r2SCAN+rVV10 run on AlCl₃ on clean diamond(100) with an (2×1) reconstruction of unbuckled dimers, intact molecule, surface coverage 0.99 nm^-2 (remark: a lower magnetic state wasn't used; partly dissociated, with a bond stretched by over 18%) finished: E_def,surf = 1.01 eV, deformation energy of the adsorbate = 1.64 eV, interaction energy of the deformed adsorbate and surface = -4.93 eV, E_ads,nl (nonlocal dispersion part of the adsorption energy) = -0.46 eV, change in zero-point energy upon adsorption = 0.03 eV, top harmonic vibrational wavenumber of the adsorbate = 588 1/cm
rev-vdW-DF2 run on W substituting for one Co atom at a depth of 2.1 Å in Al/Co-terminated CoAl(110) finished: perpendicular height of tungsten measured from the outermost atoms of the clean surface = -1.68 Å, deviation of the tungsten atom from the regular lattice position = 0.46 Å, minimum W–Co interatomic distance = 2.36 Å, minimum W–Al interatomic distance = 2.62 Å, Bader net atomic charge Q(W) = -1.01 e, maximum displacement of the host atoms = 0.50 Å
r2SCAN-D4//ωB97X-D3(BJ) run on gas-phase dissociative electron attachment e⁻ + LaCl2(OMe) → LaCl2⁻ + OCH3 (remark: not checked against measurements) finished: 0 K thermochemical threshold energy = 3.55 eV
r2SCAN on HSE06 geometries run on α-quartz SiO2 (P3221), Fe on Si's site, charge 0, spin 2, about C2 symmetry, nucleus: O with 1 Si at 1.62 Å and 1 Fe at 1.74 Å, 1.74 Å from the atom with the most spin, mean of 2 alike finished: ¹⁷O quadrupole coupling constant = -4.39 MHz, atomic spin population (Voronoi partitioning) = 0.140 electrons
transition-state theory with Eckart tunneling on ωB97M-V//ωB97X-D3(BJ) run on gas-phase reaction Mo(MeCp)(CO)(NO) + Si(OH)2(OSiH3)2 → MoH(OSi(OH)(OSiH3)2)(MeCp)(CO)(NO), second reactant: a molecular model of a geminal silanol; surface modeled: silica (remark: not checked against measurements; overstated, as the saddle lies below the reactants) finished: log₁₀[k∞(100 °C)/(cm³ molec⁻¹ s⁻¹)] = -14.0, log₁₀[k∞(200 °C)/(cm³ molec⁻¹ s⁻¹)] = -14.8, log₁₀[k∞(300 °C)/(cm³ molec⁻¹ s⁻¹)] = -15.2, log₁₀[k∞(400 °C)/(cm³ molec⁻¹ s⁻¹)] = -15.6
r2SCAN+rVV10 run on wurtzite Al₀.₇₅Sc₀.₂₅N doped with Zr (6.25% of cation sites), charge-compensated by cation vacancies (2.08% of cation sites), (0001) film, -3% epitaxial strain, one Al₃₂Sc₁₂Zr₃N₄₈ SQS supercell finished: average Z*_Born(N) for directions perpendicular to c = -2.76 e, mean Z*zz of N (z ∥ c) = -2.92 e
r2SCAN+rVV10 run on clean Mo(110) surface after uptake of 3.6 Cl atoms/nm², in-plane supercell area: 0.84 nm2 (remark: from a provisional projection) finished: ⟨ICOHP⟩ of intact Mo–Mo back bonds, before modification, surface Mo sites taking up 1 added Cl = -2.27 eV, ⟨ICOHP⟩ of intact Mo–Mo backbonds, after modification, surface Mo with 1 added Cl = -2.16 eV
HSE06-D3(BJ)//r2SCAN+rVV10 run on β-Si₃N₄(0001) surface with 6.0 NH₂/nm² and 6.0 NH/nm², reaction N-H* + InMe3 → N-InMe2* + CH4 (first ligand exchange), 1.50 nm² simulation cell (remark: r2SCAN+rVV10 missed its lab check on barriers) finished: barrier height referenced to the adsorbed state = 1.39 eV, transition state energy with respect to the isolated reactants = 0.24 eV, backward barrier from the adsorbed products = 1.32 eV
ωB97M-V/C-PCM//B3LYP-D4 run on the aqueous cleavage of the Si-N bond of Si(NH2)(OH)2-N(SiH3)2 (a cluster model of silicon nitride) by water (helped by H3PO4), 3 further explicit waters, etchant at 1 mol/L, associative path (remark: this method missed its lab check; ωB97M-V's Si-N barriers are far below those from measured etch rates) finished: free energy of activation ΔG_act (25 °C, max. rise from reactants or any prior minimum) = 31.4 kJ mol⁻¹, log10(k_Eyring/s⁻¹) per bond at 25 °C with 1 mol/L etchant = 7.3
r2SCAN meta-GGA run on a-InGaZnO₄ (cooling rate 270 K/ps), In atom (bonded to 5 O; 3.43 Å from the defect) at an O vacancy holding two H (charge +2; as one H on metal and a hydroxyl; the missing O was bonded to 2 In and 2 Zn; nearest metals Zn at 1.7 Å, Zn at 1.9 Å, In at 2.9 Å, In at 3.4 Å and Ga at 3.5 Å) (remark: not checked against measurements; a learned potential made the glass; includes a lasting rearrangement of the glass; without the cell's charged background, about 0.2 eV higher per unit of positive charge; with the core hole its sign may differ) finished: initial-state In 1s core-level shift (CLS) from the mean In binding energy in the defect-free film = -0.34 eV, In 1s BE shift (initial state only, same atom, defective minus pristine) = -0.36 eV
DD-PBE0 run on amorphous Sn-Zn oxide (Sn:Zn = 1:1) (remark: a learned potential made the glass; not checked against measurements; larger cells give narrower gaps) finished: calculated gap with band-tail states included = 3.14 eV
r2SCAN-D4/SMD//B3LYP-D4 run on reaction H₂O + SiH₂(OH)(SiH₂F) → SiH₃F + SiH₂(OH)₂ in aqueous solution, undissociated solutes at 1 mol L⁻¹ in pure water, no explicit solvent molecules (remark: checked against only a few measurements) finished: ΔG of reaction (25 °C) = -121.3 kJ mol⁻¹
PBEsol on HSE06 geometries run on monoclinic HfO2 (P21/c), interstitial Mo, charge +3, spin 1/2, about C1 symmetry, nucleus: O with 1 Mo at 2.04 Å and 4 Hf at 2.13 to 2.50 Å, 2.04 Å from the atom with the most spin finished: isotropic ¹⁷O HFCC = -3.26 MHz, ¹⁷O anisotropic hfi parameter (A∥ − a)/2 = -6.25 MHz, ¹⁷O quadrupole coupling constant = -2.82 MHz, atomic spin population (Voronoi partitioning) = 0.046 electrons
ωB97M-V//ωB97X-D3(BJ) run on the gas-phase dissociation CoCl(CO)⁻ → CoCl⁻ + CO (remark: not checked against measurements; unsure, as CCSD(T) disagrees; spin-contaminated) finished: dissociation energy at 0 K = 1.83 eV
DFT (PBEsol) run on hcp ruthenium, In_Ru-V_Ru associate, in the lowest-lying minimum on its diffusion path (remark: a rival form or path lies close; this method missed its lab check) finished: lowest principal value of the force dipole tensor (positive when it dilates the crystal) = 1.3 eV, median of the three elastic dipole tensor eigenvalues (positive when the crystal tends to expand) = 1.4 eV, elastic dipole tensor, max. principal value (> 0 for expansion) = 7.0 eV
ωB97M-V without VV10//ωB97X-D3(BJ) run on gaseous LaCl2(OMe), name: dichloro(methoxo)lanthanum finished: total dipole moment = 4.14 D
B2GP-PLYP-D3(BJ)//ωB97X-D3(BJ) run on gas-phase dissociative electron attachment e⁻ + WF6(NHMe2) → WF5(NHMe2) + F⁻ (remark: not checked against measurements) finished: 0 K thermochemical threshold energy = 0.53 eV
ωB97M-V//ωB97X-D3(BJ) run on gas-phase dissociative ionization e⁻ + AlCl2(OSiMe3) → AlCl2⁺ + OSiMe3 + 2 e⁻ (remark: not checked against measurements) finished: 0 K thermochemical threshold energy = 13.48 eV
HSE06 on r2SCAN geometries run on HCl-treated Si(111) (starting termination of one H per top Si, uptake of 3.5 HCl per nm²), recoil ejection of SiCl3 from the surface, entire SiCl₃ fragment knocked perpendicularly away from the surface, initially held by 1 Si–Si bond with its Si atom 1.10 Å lower than the highest atom, lateral cell area 1.15 nm², 0 K (remark: the same calculation in r2SCAN missed its lab check on differences between elements' cohesive energies) finished: E_removal (neutral SiCl₃ to infinite separation, unrelaxed) = 2.71 eV
DD-RSH-CAM run on monoclinic HZO (P2₁, monoclinic), Cu_Hf, ordered alloy (remark: a further charge may be stable; the carriers may be the host's own; a charge may not be stable; this method missed its lab check) finished: upper limit of the stable charge-state range = 3 e
r2SCAN-D4//ωB97X-D3(BJ) run on gas-phase dissociative ionization e⁻ + MgCpBr → MgBr⁺ + Cp + 2 e⁻ (remark: not checked against measurements) finished: 0 K thermochemical threshold energy = 11.12 eV
CCSD(T)//ωB97X-D3(BJ) run on gaseous SbOBr, name: bromooxoantimony (remark: not checked against measurements) finished: vertical IP = 10.19 eV, adiabatic IP = 9.92 eV, electron affinity (vertical) = 1.65 eV, adiabatic electron affinity (AEA) = 1.94 eV, vertical detachment energy of the anion = 1.99 eV
r2SCAN+rVV10 run on W(110) with 0.9 F per nm² on its terrace, etch step *WF + *F → WF2(g) (the W is an adatom, and takes F from the terrace), 1.13 nm² cell (remark: not checked against measurements) finished: barrier height = 0.57 eV, backward barrier from the adsorbed product state = 0.80 eV, overall energy barrier, desorption included (largest energy rise from any state to any later state) = 6.52 eV
r2SCAN meta-GGA run on amorphous In-Ga mixed oxide with a molar In-to-Ga ratio of 3:1, O atom (bonded to 4 In; 3.09 Å from the defect) at an O vacancy holding one H (charge +1; as H on metal; the missing O was bonded to 2 In and 2 Ga; nearest metals Ga at 2.0 Å, In at 2.1 Å, Ga at 2.3 Å, In at 2.7 Å and Ga at 3.3 Å) (remark: not checked against measurements; a learned potential made the glass; without the cell's charged background, about 0.2 eV higher per unit of positive charge; with the core hole its sign may differ) finished: initial-state O 1s core-level shift (CLS) from the mean O binding energy in the defect-free film = 0.10 eV, O 1s BE shift (initial state only, same atom, defective minus pristine) = 0.08 eV